Relaxed structures from a DFT study of an N vacancy near the interface of Al2O3 on Al0.25Ga0.75N(0001)

They can include metastable forms and reference structures, such as a clean host or a free molecule. Learned potentials proposed many of the starting structures, and made any amorphous part.

A reaction's end (Al71Ga56H6N74O79, charge +1), relaxed in r2SCAN:
286
Lattice="11.4785 0 0 -0.4415 11.47 0 -0.3357 -0.4538 23.5157" pbc="T T T"
N 3.496 0.894 0
N 5.577 3.177 0.044
N 8.721 2.398 0.148
N 2.529 3.993 0.123
N 10.946 4.796 0.109
N 7.84 5.491 0.066
N 0.798 10.086 0.064
N 0.354 1.697 0.171
N 4.712 6.283 0.199
N 6.92 8.586 0.177
N 3.959 9.316 0.228
N 6.53 0.162 0.309
N 1.743 7.064 0.256
N 10.027 7.835 0.308
N 9.09 10.917 0.302
Al 5.178 1.462 0.717
Ga 2.181 2.176 0.714
Ga 10.467 3.013 0.741
Ga 7.346 3.718 0.682
Ga 2.602 10.623 0.683
Ga 10.918 11.363 0.722
Ga 4.321 4.46 0.763
Ga 1.218 5.241 0.801
Ga 9.564 5.992 0.802
Ga 6.537 6.757 0.773
Al 3.491 7.565 0.829
Ga 0.344 8.307 0.775
Al 5.67 9.832 0.844
Al 8.274 0.721 0.867
Ga 8.66 9.087 0.883
N 5.173 1.393 2.67
N 2.146 2.157 2.703
N 10.512 2.967 2.703
N 7.397 3.726 2.687
N 4.307 4.486 2.728
N 6.517 6.794 2.733
N 3.393 7.558 2.723
N 5.66 9.891 2.739
N 2.588 10.659 2.662
N 10.91 11.377 2.685
N 8.236 0.682 2.752
N 1.236 5.306 2.759
N 9.611 6.014 2.761
N 0.383 8.282 2.756
N 8.72 9.087 2.804
Ga 0.803 10.102 2.99
Al 6.502 0.183 3.334
Al 3.459 0.935 3.323
Ga 0.349 1.697 3.349
Ga 5.639 3.198 3.317
Ga 2.542 3.974 3.344
Ga 4.749 6.278 3.348
Ga 3.88 9.349 3.326
Ga 8.728 2.476 3.351
Ga 10.946 4.746 3.38
Ga 7.829 5.501 3.357
Al 1.686 7.042 3.379
Ga 10.051 7.802 3.385
Ga 6.947 8.572 3.395
Ga 9.143 10.884 3.374
H 1.669 0.141 4.311
H 0.998 10.999 4.743
N 6.521 0.18 5.239
N 3.436 0.901 5.271
N 0.296 1.678 5.333
N 8.782 2.477 5.314
N 5.649 3.227 5.278
N 2.529 3.979 5.3
N 10.928 4.7 5.341
N 7.817 5.553 5.311
N 4.786 6.319 5.308
N 1.645 7.078 5.274
N 10.044 7.852 5.33
N 6.985 8.559 5.349
N 3.835 9.387 5.286
N 9.151 10.832 5.334
Ga 8.274 0.693 5.933
Ga 5.207 1.455 5.918
Ga 7.421 3.746 5.921
Ga 4.313 4.509 5.893
Ga 9.617 6.035 5.924
Al 6.526 6.803 5.91
Ga 3.417 7.576 5.922
Ga 0.352 8.468 5.933
Al 8.728 9.075 5.934
Ga 5.655 9.868 5.919
Ga 2.09 2.198 5.963
Al 10.498 2.957 5.959
Ga 1.21 5.28 5.955
Al 2.708 10.666 6.016
Ga 11.302 -0.101 6.051
N 4.27 4.498 7.832
N 6.533 6.81 7.796
N 8.751 9.103 7.828
N 8.286 0.708 7.889
N 5.165 1.452 7.863
N 2.057 2.232 7.933
N 10.499 2.908 7.867
N 7.443 3.704 7.873
N 1.251 5.234 7.926
N 9.62 6.02 7.863
N 3.433 7.63 7.87
N 0.348 8.329 7.895
N 5.582 9.879 7.863
N 2.572 10.615 7.859
N -0.067 -0.048 7.969
Ga 4.759 6.301 8.42
Ga 6.962 8.616 8.45
Ga 6.502 0.196 8.518
Ga 3.402 0.948 8.543
Al 8.749 2.453 8.476
Ga 5.633 3.247 8.451
Al 2.572 3.981 8.487
Ga 10.907 4.728 8.515
Ga 7.843 5.529 8.473
Ga 1.676 7.06 8.511
Ga 10.059 7.798 8.514
Al 3.868 9.368 8.5
Ga 9.171 10.879 8.537
Al 0.33 1.705 8.57
Ga 0.803 10.089 8.571
N 4.768 6.284 10.336
N 8.778 2.468 10.357
N 5.606 3.276 10.383
N 2.654 3.986 10.394
N 7.814 5.541 10.42
N 6.938 8.701 10.379
N 3.857 9.417 10.383
N 6.46 0.208 10.474
N 3.369 0.898 10.498
N 0.305 1.689 10.508
N 10.877 4.701 10.482
N 1.693 7.036 10.484
N 10.062 7.765 10.459
N 0.853 10.053 10.521
N 9.21 10.887 10.47
Ga 7.408 3.722 10.928
Ga 1.236 5.207 10.898
Ga 5.129 1.522 11.047
Al 4.385 4.568 10.994
Ga 6.503 6.865 10.968
Ga 3.494 7.597 10.988
Ga 8.746 9.106 11.019
Al 5.6 9.909 11.005
Ga 8.276 0.691 11.086
Ga 2.085 2.24 11.086
Al 10.458 2.937 11.06
Al 2.556 10.604 11.131
Ga -0.061 -0.177 11.207
Ga 9.542 6.014 11.183
Ga 0.339 8.259 11.159
H 8.298 0.693 12.618
O 4.748 4.77 12.749
O 1.169 4.998 12.726
O 6.602 7.342 12.731
O 5.343 9.904 12.741
O 7.342 3.371 12.758
O 3.874 7.475 12.787
O 9.069 8.958 12.835
O 4.737 2.032 12.859
O 10.409 2.982 12.881
O 2.595 10.787 12.92
O 1.872 2.434 12.998
O 9.008 6.106 13.011
O -0.244 10.73 13.002
O 0.236 7.879 13.054
Al 5.696 3.397 13.633
Al 8.159 7.642 13.569
Al 0.513 3.576 13.682
Al 5.324 8.286 13.706
Al 8.764 2.851 13.76
Al 3.989 6.027 13.812
Al 0.841 6.379 13.793
Al 4.173 10.733 13.842
Al 3.32 2.177 13.998
Al 10.576 9.192 13.962
Al 1.145 11.161 14.199
O 8.693 1.28 14.631
O -0.357 5.348 14.602
O 2.407 6.173 14.664
O 5.548 0.401 14.822
O 4.145 3.559 14.842
Al 9.34 5.7 14.8
O 6.968 8.558 14.763
O 5.106 6.769 14.924
O 4.243 9.301 14.871
O 3.099 0.699 15.005
O 9.608 7.597 14.992
O 0.442 0.806 15.068
O 6.69 2.914 15.09
O 9.035 3.95 15.065
O 0.754 9.651 15.127
O 9.478 10.192 15.129
Al 10.169 0.445 15.269
Al 7.047 1.088 15.443
O 0.869 3.357 15.413
O 7.53 5.852 15.524
Al 8.001 9.547 15.853
Al 6.512 7.23 16.017
Al 7.502 4.139 16.186
Al -0.112 4.742 16.34
Al 4.512 0.759 16.358
Al 2.354 6.355 16.432
O 7.267 11.015 16.42
Al 0.556 1.931 16.559
Al 4.349 3.874 16.586
Al 4.031 9.031 16.56
O 2.516 8.103 16.747
O 10.314 1.279 16.793
O 9.749 5.692 16.828
Al 0.993 9.118 16.778
O 0.737 6.148 16.889
Al 9.651 7.474 16.909
O 6.147 1.347 17.044
O 7.99 8.171 16.99
O 3.813 2.277 17.126
O 5.93 4.432 17.226
O 5.31 7.947 17.225
O 3.266 5.119 17.299
O 10.811 8.778 17.303
O 3.948 10.663 17.3
O -0.208 3.413 17.558
O 8.485 3.703 17.673
Al 7.157 0.298 17.941
O 1.516 1.33 18.001
Al 9.608 2.386 17.957
O 1.573 9.812 18.368
Al 9.076 5.247 18.561
O 8.482 1.112 18.661
Al 3.258 2.235 18.803
O 9.726 7.121 18.875
Al 5.063 7.573 18.942
Al 5.888 4.542 19.045
Al 10.272 9.205 18.973
Al 1.516 -0.082 19.101
O 5.896 10.703 19.086
O 2.102 3.592 19.218
Al 2.92 5.221 19.243
O 8.679 10.019 19.219
Al 4.082 10.571 19.21
O -0.635 10.92 19.183
Al 0.276 3.359 19.339
O 4.645 5.912 19.313
O 3.744 8.728 19.277
O 1.684 6.564 19.362
O 3.398 0.53 19.478
O 10.555 2.06 19.488
O 4.787 3.186 19.524
O 10.637 4.839 19.512
Al 1.945 8.366 19.52
Al 9.844 0.391 19.561
O 7.523 5.12 19.575
Al -0.179 6.573 19.691
Al 7.099 9.591 19.704
O 6.498 7.994 19.795
O 0.118 8.434 19.955
O 1.578 -0.344 21.022
O 6.702 1.977 21.223
O 0.54 3.514 21.225
O 3.03 5.04 21.179
O 3.985 10.53 21.188
O 9.286 0.523 21.289
O 2.044 8.586 21.346
O 3.403 2.207 21.43
Al 5.219 2.846 21.4
O 5.787 4.664 21.424
Al 3.185 0.381 21.524
O 8.924 3.76 21.471
Al 7.581 5.036 21.503
O 10.822 6.29 21.461
O 7.208 9.666 21.481
O 8.009 6.83 21.598
O 4.823 7.543 21.588
O 10.01 9.192 21.619
Al 0.465 9.512 21.604
Al 2.233 3.552 21.749
Al 10.584 4.463 21.695
Al 6.617 7.979 21.739
Al 8.325 2.031 21.76
Al 4.464 5.801 21.842
Al 3.677 8.911 21.872
Al 9.615 7.451 21.992
Al 8.72 10.385 21.996
H 0.02 1.253 22.665
H 1.388 6.612 22.749
H 6.221 -0.308 22.798

A reaction's end (Al71Ga56H6N74O79, charge +1), relaxed in r2SCAN:
286
Lattice="11.4785 0 0 -0.4415 11.47 0 -0.3357 -0.4538 23.5157" pbc="T T T"
N 5.59 3.191 0.035
N 2.537 4.008 0.12
N 10.958 4.797 0.115
N 7.853 5.5 0.068
N 0.82 10.097 0.063
N 0.365 1.684 0.202
N 8.735 2.405 0.15
N 4.72 6.295 0.2
N 6.939 8.592 0.18
N 3.975 9.324 0.226
N 6.552 0.171 0.303
N 1.742 7.087 0.282
N 10.055 7.846 0.333
N 9.129 10.925 0.335
Al 5.194 1.471 0.703
Ga 2.193 2.187 0.706
Ga 10.484 3.011 0.747
Ga 7.359 3.725 0.677
Ga 2.613 10.638 0.685
Ga 4.331 4.47 0.758
Ga 1.226 5.259 0.802
Ga 9.578 5.999 0.804
Ga 6.547 6.765 0.772
Al 3.497 7.579 0.831
Ga 0.364 8.357 0.838
Al 5.686 9.841 0.835
Ga 10.967 11.342 0.794
Al 8.295 0.727 0.873
Ga 8.677 9.093 0.895
N 2.64 10.702 2.629
N 5.195 1.412 2.653
N 2.153 2.175 2.694
N 10.525 2.964 2.713
N 7.407 3.731 2.683
N 4.313 4.496 2.724
N 6.521 6.8 2.734
N 3.395 7.57 2.728
N 5.686 9.899 2.727
N 8.254 0.686 2.755
N 1.238 5.322 2.766
N 9.618 6.016 2.764
N 0.403 8.338 2.813
N 8.732 9.09 2.817
N 10.973 11.357 2.772
Ga 0.917 10.147 3.231
Al 6.511 0.192 3.321
Al 3.473 0.961 3.294
Ga 5.646 3.208 3.306
Ga 2.546 3.984 3.334
Ga 7.831 5.504 3.35
Ga 4.749 6.287 3.344
Ga 3.904 9.369 3.307
Ga 0.373 1.692 3.354
Ga 8.737 2.479 3.35
Ga 10.951 4.746 3.377
Al 1.682 7.063 3.378
Ga 10.065 7.807 3.377
Ga 6.956 8.576 3.394
Ga 9.161 10.887 3.387
H 1.443 10.294 4.818
N 6.496 0.183 5.227
N 3.427 0.94 5.222
N 0.302 1.653 5.329
N 8.774 2.473 5.316
N 5.638 3.229 5.27
N 2.519 3.976 5.294
N 10.92 4.687 5.344
N 7.781 5.531 5.307
N 4.765 6.316 5.306
N 1.621 7.086 5.289
N 9.965 7.785 5.33
N 6.976 8.546 5.349
N 3.882 9.374 5.268
N 9.085 10.832 5.341
Ga 8.234 0.695 5.929
Ga 5.188 1.461 5.897
Ga 2.086 2.185 5.95
Ga 7.401 3.73 5.92
Ga 4.303 4.507 5.888
Ga 9.561 5.976 5.927
Al 6.506 6.796 5.907
Ga 3.415 7.589 5.919
Al 8.698 9.066 5.94
H -0.002 9.882 5.889
Ga 5.66 9.863 5.91
Al 2.73 10.689 5.88
Al 10.492 2.944 5.957
Ga 1.206 5.249 5.959
Ga 0.208 8.186 6.042
Ga 11.2 -0.051 6.066
N 5.137 1.44 7.845
N 4.253 4.49 7.829
N 6.516 6.801 7.795
N 8.734 9.091 7.836
N 2.521 10.594 7.752
N 8.261 0.702 7.888
N 2.037 2.222 7.921
N 10.483 2.897 7.865
N 7.422 3.69 7.873
N 1.236 5.219 7.929
N 9.596 5.999 7.869
N 3.413 7.618 7.866
N 0.32 8.278 7.947
N 5.563 9.874 7.855
N -0.1 -0.042 7.978
Ga 5.61 3.232 8.446
Ga 4.744 6.293 8.419
Ga 6.478 0.19 8.509
Ga 3.371 0.919 8.505
Al 8.731 2.443 8.476
Al 2.56 3.964 8.485
Ga 10.889 4.714 8.52
Ga 7.816 5.513 8.48
Ga 1.677 7.031 8.539
Ga 6.936 8.609 8.451
Al 3.833 9.37 8.46
Ga 0.773 10.083 8.541
Ga 9.144 10.873 8.547
Al 0.313 1.699 8.575
Ga 10.01 7.772 8.55
N 4.751 6.276 10.335
N 8.763 2.459 10.358
N 5.588 3.266 10.377
N 2.641 3.973 10.392
N 7.795 5.532 10.425
N 6.915 8.694 10.38
N 3.831 9.416 10.353
N 6.439 0.203 10.462
N 3.349 0.881 10.468
N 0.289 1.682 10.511
N 10.862 4.692 10.487
N 1.682 7.022 10.498
N 10.036 7.753 10.48
N 0.832 10.041 10.497
N 9.186 10.879 10.478
Ga 7.39 3.709 10.927
Ga 1.223 5.191 10.905
Ga 5.105 1.51 11.033
Al 4.37 4.559 10.994
Ga 6.486 6.859 10.973
Ga 3.484 7.598 10.984
Ga 8.719 9.101 11.033
Al 5.572 9.907 10.993
Ga 8.251 0.684 11.089
Ga 2.072 2.225 11.08
Al 10.442 2.927 11.065
Al 2.534 10.595 11.116
Ga -0.078 -0.188 11.2
Ga 9.522 5.999 11.196
Ga 0.323 8.25 11.158
H 8.255 0.681 12.62
O 4.739 4.764 12.749
O 1.166 4.987 12.729
O 6.593 7.344 12.734
O 5.317 9.91 12.73
O 4.724 2.02 12.847
O 7.331 3.364 12.755
O 3.872 7.482 12.78
O 9.057 8.953 12.843
O 10.398 2.976 12.883
O 2.578 10.78 12.904
O 1.865 2.421 12.994
O 8.996 6.097 13.021
O -0.253 10.717 12.993
O 0.229 7.869 13.051
Al 5.687 3.383 13.633
Al 8.15 7.635 13.577
Al 0.506 3.567 13.683
Al 5.318 8.3 13.707
Al 8.751 2.851 13.766
Al 3.992 6.035 13.805
Al 0.84 6.371 13.793
Al 4.153 10.747 13.844
Al 3.312 2.166 13.995
Al 10.568 9.179 13.967
Al 1.137 11.148 14.189
O 8.697 1.276 14.627
O -0.359 5.338 14.599
O 2.41 6.171 14.657
O 5.557 0.402 14.821
O 4.148 3.538 14.842
Al 9.341 5.698 14.81
O 6.964 8.562 14.765
O 5.102 6.776 14.924
O 4.238 9.311 14.871
O 3.113 0.674 14.989
O 9.613 7.597 14.992
O 0.447 0.798 15.067
O 6.696 2.912 15.085
O 9.033 3.948 15.068
O 0.75 9.64 15.12
O 9.478 10.19 15.131
Al 10.173 0.444 15.269
Al 7.054 1.085 15.444
O 0.874 3.351 15.41
O 7.529 5.854 15.522
Al 8.003 9.546 15.857
Al 6.512 7.232 16.019
Al 7.503 4.139 16.187
Al -0.105 4.742 16.339
Al 4.525 0.758 16.361
Al 2.363 6.358 16.426
O 7.273 11.016 16.424
Al 0.561 1.929 16.561
Al 4.353 3.869 16.584
Al 4.037 9.035 16.562
O 2.524 8.105 16.743
O 10.317 1.285 16.789
O 9.754 5.692 16.822
Al 0.998 9.115 16.775
O 0.743 6.153 16.874
Al 9.657 7.475 16.914
O 6.158 1.35 17.046
O 7.994 8.168 16.987
O 3.818 2.272 17.126
O 5.934 4.431 17.222
O 5.317 7.952 17.227
O 3.272 5.119 17.293
O 10.815 8.783 17.302
O 3.962 10.666 17.305
O -0.2 3.415 17.558
O 8.491 3.707 17.675
Al 7.167 0.302 17.945
O 1.522 1.331 17.999
Al 9.615 2.39 17.959
O 1.579 9.813 18.363
Al 9.086 5.252 18.561
O 8.492 1.115 18.666
Al 3.271 2.241 18.808
O 9.735 7.119 18.869
Al 5.078 7.584 18.948
Al 5.897 4.551 19.043
Al 10.284 9.214 18.974
Al 1.527 -0.079 19.101
O 5.909 10.712 19.096
O 2.112 3.599 19.215
Al 2.93 5.229 19.241
O 8.691 10.025 19.215
Al 4.095 10.576 19.216
O -0.624 10.927 19.183
Al 0.285 3.364 19.339
O 4.656 5.921 19.306
O 3.753 8.734 19.277
O 1.691 6.568 19.355
O 3.408 0.535 19.476
O 10.564 2.065 19.489
O 4.8 3.193 19.52
O 10.648 4.844 19.511
Al 1.952 8.371 19.521
Al 9.855 0.395 19.568
O 7.532 5.131 19.574
Al -0.173 6.579 19.695
Al 7.116 9.607 19.722
O 6.512 8.011 19.803
O 0.125 8.437 19.955
O 1.591 -0.34 21.02
O 6.716 1.987 21.223
O 0.551 3.522 21.224
O 3.043 5.051 21.175
O 3.996 10.536 21.187
O 9.303 0.528 21.298
O 2.055 8.588 21.345
O 3.413 2.219 21.421
Al 5.232 2.857 21.401
O 5.799 4.676 21.423
Al 3.195 0.391 21.523
O 8.935 3.768 21.473
Al 7.594 5.047 21.503
O 10.835 6.293 21.466
O 7.24 9.676 21.498
O 8.033 6.84 21.606
O 4.84 7.552 21.588
O 10.029 9.197 21.631
Al 0.479 9.519 21.615
Al 2.244 3.563 21.747
Al 10.596 4.467 21.701
Al 6.639 7.987 21.745
Al 8.338 2.038 21.763
Al 4.475 5.811 21.843
Al 3.688 8.917 21.872
Al 9.64 7.459 22.015
Al 8.752 10.394 22.025
H 0.016 1.205 22.695
H 6.247 -0.298 22.792
H 1.364 6.654 22.776
N 3.175 0.456 23.503

A reaction's end (Al71Ga56H6N74O79, charge +1), relaxed in r2SCAN:
286
Lattice="11.4785 0 0 -0.4415 11.47 0 -0.3357 -0.4538 23.5157" pbc="T T T"
N 3.494 0.894 0.008
N 5.578 3.178 0.043
N 8.721 2.402 0.146
N 2.534 4.001 0.117
N 10.948 4.799 0.103
N 7.841 5.495 0.065
N 0.802 10.092 0.059
N 0.358 1.704 0.165
N 4.717 6.29 0.2
N 1.749 7.068 0.25
N 6.923 8.594 0.184
N 3.953 9.327 0.244
N 6.532 0.165 0.314
N 10.034 7.84 0.316
N 9.104 10.925 0.317
Al 5.176 1.463 0.721
Ga 2.184 2.185 0.708
Ga 10.47 3.015 0.735
Ga 7.346 3.721 0.679
Ga 2.585 10.628 0.706
Ga 10.942 11.368 0.738
Ga 4.325 4.465 0.759
Ga 1.22 5.247 0.791
Ga 9.567 5.994 0.794
Ga 6.542 6.763 0.774
Al 3.493 7.569 0.831
Ga 0.357 8.32 0.784
Al 8.277 0.727 0.867
Ga 8.668 9.094 0.89
Al 5.67 9.837 0.852
N 5.166 1.393 2.673
N 2.153 2.172 2.692
N 10.511 2.971 2.697
N 7.393 3.727 2.686
N 4.314 4.492 2.724
N 6.524 6.801 2.735
N 3.401 7.558 2.725
N 0.41 8.278 2.74
N 5.659 9.893 2.745
N 2.576 10.674 2.706
N 10.946 11.41 2.694
N 8.231 0.692 2.752
N 1.238 5.302 2.752
N 9.609 6.001 2.756
N 8.728 9.094 2.814
Ga 0.815 10.115 3.114
Al 6.496 0.186 3.337
Al 3.442 0.946 3.33
Ga 0.368 1.715 3.337
Ga 8.729 2.483 3.35
Ga 5.636 3.195 3.315
Ga 2.55 3.979 3.334
Ga 4.757 6.281 3.346
Ga 3.88 9.351 3.341
Ga 10.95 4.742 3.374
Ga 7.826 5.499 3.354
Al 1.693 7.036 3.359
Ga 10.064 7.776 3.364
Ga 6.952 8.579 3.4
Ga 9.146 10.918 3.376
H 10.545 9.608 4.157
H -0.359 9.785 4.625
N 6.513 0.178 5.24
N 3.386 0.887 5.25
N 0.314 1.718 5.306
N 8.777 2.479 5.312
N 5.636 3.21 5.277
N 2.542 3.976 5.291
N 10.927 4.696 5.338
N 7.806 5.542 5.311
N 4.792 6.317 5.307
N 1.664 7.037 5.267
N 10.038 7.809 5.346
N 3.816 9.387 5.294
N 6.987 8.565 5.355
N 9.166 10.864 5.36
Ga 8.27 0.695 5.939
Ga 5.173 1.43 5.905
Ga 7.406 3.733 5.92
Ga 4.318 4.507 5.891
Ga 9.596 6 5.934
Al 6.529 6.806 5.91
Ga 3.432 7.575 5.921
Al 8.73 9.085 5.94
Ga 5.632 9.87 5.918
Al 2.568 10.641 5.946
Ga 11.373 -0.039 6.02
Ga 2.096 2.198 5.951
Al 10.493 2.958 5.953
Ga 1.217 5.239 5.955
Ga 0.346 8.255 5.999
N 4.267 4.495 7.831
N 6.532 6.806 7.797
N 8.751 9.097 7.831
N 2.553 10.602 7.826
N 8.277 0.706 7.894
N 5.15 1.442 7.852
N 2.053 2.228 7.924
N 10.496 2.9 7.862
N 7.435 3.696 7.872
N 1.249 5.224 7.927
N 9.614 6.004 7.872
N 3.429 7.62 7.868
N 0.346 8.309 7.915
N 5.577 9.874 7.861
N -0.062 -0.049 7.95
Ga 5.624 3.234 8.445
Ga 4.76 6.296 8.42
Ga 6.956 8.615 8.448
Ga 6.493 0.192 8.512
Ga 3.39 0.928 8.523
Al 8.744 2.448 8.476
Al 2.573 3.969 8.487
Ga 10.904 4.716 8.52
Ga 7.833 5.519 8.478
Ga 1.689 7.039 8.53
Ga 10.039 7.784 8.527
Al 3.854 9.371 8.48
Ga 9.176 10.88 8.52
Al 0.33 1.7 8.567
Ga 0.803 10.092 8.564
N 4.766 6.279 10.336
N 8.776 2.464 10.357
N 5.601 3.269 10.378
N 2.652 3.978 10.393
N 7.809 5.534 10.423
N 6.935 8.697 10.378
N 3.85 9.414 10.371
N 6.455 0.204 10.468
N 3.363 0.888 10.485
N 0.302 1.683 10.505
N 10.876 4.694 10.486
N 1.692 7.027 10.491
N 10.058 7.757 10.464
N 0.847 10.043 10.514
N 9.21 10.882 10.458
Ga 7.403 3.713 10.927
Ga 1.235 5.196 10.904
Ga 5.121 1.514 11.041
Al 4.383 4.562 10.993
Ga 6.501 6.862 10.969
Ga 3.496 7.596 10.987
Ga 8.741 9.106 11.017
Al 5.593 9.906 10.998
Ga 8.273 0.684 11.079
Ga 2.083 2.23 11.082
Al 10.455 2.929 11.062
Al 2.551 10.598 11.125
Ga -0.065 -0.183 11.202
Ga 9.537 6.005 11.187
Ga 0.336 8.254 11.161
H 8.3 0.678 12.611
O 4.748 4.767 12.748
O 1.17 4.993 12.729
O 6.602 7.341 12.731
O 5.337 9.903 12.735
O 7.338 3.364 12.756
O 3.875 7.474 12.785
O 9.069 8.956 12.833
O 4.731 2.028 12.853
O 10.407 2.977 12.881
O 2.592 10.784 12.915
O 1.869 2.427 12.995
O 9.006 6.102 13.013
O -0.245 10.726 12.997
O 0.236 7.874 13.054
Al 5.693 3.39 13.632
Al 8.159 7.641 13.569
Al 0.512 3.57 13.683
Al 5.324 8.287 13.706
Al 8.761 2.849 13.76
Al 3.992 6.026 13.81
Al 0.841 6.375 13.795
Al 4.17 10.733 13.839
Al 3.316 2.174 13.996
Al 10.575 9.189 13.963
Al 1.143 11.158 14.195
O 8.691 1.277 14.627
O -0.358 5.344 14.601
O 2.409 6.171 14.662
O 5.548 0.401 14.819
O 4.144 3.553 14.841
Al 9.339 5.698 14.803
O 6.968 8.559 14.762
O 5.106 6.769 14.923
O 4.244 9.302 14.87
O 3.099 0.693 15.001
O 9.61 7.597 14.99
O 0.441 0.803 15.066
O 6.689 2.913 15.089
O 9.033 3.948 15.065
O 0.752 9.649 15.124
O 9.477 10.191 15.127
Al 10.168 0.445 15.267
Al 7.047 1.086 15.442
O 0.871 3.355 15.412
O 7.531 5.851 15.523
Al 8.001 9.546 15.853
Al 6.513 7.23 16.017
Al 7.501 4.139 16.186
Al -0.109 4.743 16.339
Al 4.514 0.759 16.357
Al 2.357 6.357 16.43
O 7.267 11.014 16.42
Al 0.557 1.93 16.559
Al 4.35 3.873 16.585
Al 4.033 9.032 16.56
O 2.518 8.105 16.744
O 10.313 1.282 16.79
O 9.751 5.692 16.825
Al 0.994 9.118 16.777
O 0.739 6.15 16.883
Al 9.653 7.475 16.909
O 6.148 1.347 17.043
O 7.992 8.169 16.987
O 3.814 2.276 17.125
O 5.93 4.432 17.225
O 5.313 7.949 17.225
O 3.268 5.12 17.298
O 10.811 8.781 17.302
O 3.952 10.665 17.3
O -0.206 3.414 17.557
O 8.486 3.705 17.673
Al 7.158 0.299 17.941
O 1.517 1.331 18
Al 9.608 2.388 17.957
O 1.573 9.813 18.366
Al 9.078 5.25 18.56
O 8.483 1.113 18.66
Al 3.26 2.236 18.802
O 9.728 7.121 18.871
Al 5.067 7.58 18.943
Al 5.888 4.546 19.045
Al 10.274 9.209 18.973
Al 1.519 -0.081 19.101
O 5.898 10.708 19.091
O 2.104 3.594 19.218
Al 2.923 5.224 19.242
O 8.68 10.021 19.217
Al 4.084 10.573 19.212
O -0.633 10.924 19.182
Al 0.278 3.36 19.338
O 4.647 5.918 19.313
O 3.746 8.732 19.273
O 1.685 6.566 19.36
O 3.4 0.531 19.476
O 10.556 2.062 19.487
O 4.788 3.19 19.523
O 10.639 4.841 19.512
Al 1.947 8.369 19.521
Al 9.845 0.393 19.563
O 7.523 5.127 19.573
Al -0.179 6.577 19.692
Al 7.102 9.6 19.714
O 6.497 8.005 19.803
O 0.119 8.437 19.956
O 1.58 -0.341 21.02
O 6.703 1.98 21.22
O 0.542 3.518 21.223
O 3.034 5.045 21.176
O 3.986 10.533 21.193
O 9.289 0.527 21.291
O 2.046 8.588 21.346
O 3.405 2.207 21.431
Al 5.22 2.849 21.4
O 5.788 4.669 21.423
Al 3.185 0.382 21.529
O 8.924 3.764 21.469
Al 7.582 5.042 21.502
O 10.821 6.294 21.46
O 7.218 9.674 21.49
O 8.01 6.837 21.602
O 4.822 7.553 21.598
O 10.013 9.196 21.623
Al 0.468 9.516 21.607
Al 2.236 3.556 21.744
Al 10.585 4.466 21.69
Al 6.619 7.988 21.746
Al 8.325 2.035 21.759
Al 4.466 5.807 21.842
Al 3.674 8.919 21.885
Al 9.618 7.457 21.999
Al 8.73 10.391 22.009
H 0.023 1.256 22.659
H 1.398 6.617 22.743
H 6.221 -0.306 22.803
